With HSE06 hybrid DFT, we obtain for the (001) surface of diamond cubic Si (Fd-3m) (4.1 Å film, hydrogen-capped) an electron affinity χ of 3.2 eV.
Calculations on a two-dimensional structure of GeSSe with DFT (PBE) (remark: doubtful) yield an electron affinity χ of 5.9 eV.
With r2SCAN+rVV10, we obtain for a two-dimensional structure of ordered SnS1.25Se0.75 (#156) (2-layer) (remark: doubtful) an electron affinity χ of 5.2 eV.
With LAK, we obtain for a (100) slab of Cd2Hg3SeTe4 (#44) (6.8 Å thin film) an electron affinity χ of 3.9 eV.
Calculations on the (11-20) surface of InGa2As2Sb (P3m1) (6.4 Å film) with HSE06+D3(BJ) yield an electron affinity χ of 4.4 eV.
With DFT (PBE), we obtain for the (001) surface of BaSiN2 (Cmce) (3.8 Å film) an electron affinity χ of 1.5 eV.
Calculations on the (11-20) surface of LaLuO3 (P3m1) (3.8 Å film) with PBE0@PBE yield an electron affinity χ of 1.0 eV.
With BLYP, we obtain for a (11-20) slab of anti-CdCl2-type cesium oxide (10.3 Å thin film) an electron affinity χ of 0.5 eV. Measurements on Cs2O (R-3m) find an electron affinity of 0.6 eV (approximate).
With DFT (PBEsol), we obtain for a (100) slab of SnSi2Ge3 (#119) (8.1 Å thick hydrogen-passivated film) an electron affinity χ of 3.6 eV.
Calculations on the neutral Cr(Si) defect in a sheet of chromium silicon telluride (supercell of 30 atoms) with r2SCAN meta-GGA (remark: doubtful) yield an electron affinity χ of 5.1 eV.
With DFT (PBE), we obtain for the (110) surface of zinc-blende GaAs (F-43m) (4.1 Å film) an electron affinity χ of 3.7 eV. As measured, it has an electron affinity of 4 eV (zinc blende, single crystal, (110) face, cleaved in UHV).
Calculations on Zr substituting for Sn in a sheet of SnSe2 (1 in 12) with DFT (PBEsol) yield an electron affinity χ of 5.5 eV.
Calculations on the (010) surface of SnSiO4 (Cmmm) (9.7 Å film) with HSE06@PBE yield an electron affinity χ of 5.2 eV.
Calculations on a (100) slab of InGaAl2N4 (#82) (6.8 Å thin film) with DFT-LDA yield an electron affinity χ of 4.9 eV.
Calculations on a (110) slab of In2NP (#26) (13.3 Å thin film) with WC yield an electron affinity χ of 4.5 eV.
With r2SCAN meta-GGA, we obtain for the (110) surface of LiMgAs (F-43m) (8.8 Å film) an electron affinity χ of 2.7 eV.
Calculations on a (11-20) slab of AlBNP (#156) (11.1 Å thin film) with DFT (PBEsol) yield an electron affinity χ of 3.5 eV.
Calculations on the (001) surface of LiAlO2 (P41212) (4.7 Å film) with LAK yield an electron affinity χ of 2.4 eV.
With PBE+D3(BJ), we obtain for a two-dimensional structure of CdI2-type platinum diselenide (2-layer) an electron affinity χ of 4.6 eV.
Calculations on a (100) slab of SrCa2F6 (#139) (3.9 Å thin film) with PBE+D3(BJ) yield an electron affinity χ of 1.1 eV.
With WC, we obtain for a (11-20) slab of wurtzite aluminum antimonide (8.7 Å thin film) an electron affinity χ of 3.7 eV. Experiment gives AlSb (zincblende, F-43m) an electron affinity of 3.65 eV.
With PBE+D3(BJ), we obtain for a (10-10) slab of cinnabar-type mercury telluride (10.4 Å thin film) an electron affinity χ of 4.4 eV. Measurements on HgTe (F-43m) find an electron affinity of 5.5 eV.
Calculations on a two-dimensional structure of ordered MoS1.5Se0.5 (#8) (thickness 1 layer) with HSE06@PBE (remark: doubtful) yield an electron affinity χ of 3.9 eV.
Calculations on a (100) slab of SrBiO2Cl (#63) (8.5 Å thin film) with PBE+D3(BJ) yield an electron affinity χ of 4.2 eV.